Calculated properties

PBEsol (partly with r²SCAN force constants) + T-matrix and Boltzmann transport predicts that an aluminum interstitial defect in c-boron nitride (net charge +3 per defect, number density 1 x 10^20/cm^3, scattering by free charge carriers excluded) (remark: the same calculation in r2SCAN missed its lab check on dopants that give free carriers; the defect's scattering is probably a little low) has a lattice thermal conductivity at 300 K (with only the defect's force-constant change, as if it had no mass) of 354 W/(m K).